Computed values

N4 P2 Sr1 (P6322) by r2SCAN -> formation energy from the elements -1.0 eV per atom
Ca1 H5 La1 (P4/mmm) by r²SCANh -> formation energy from the elements -0.6 eV per atom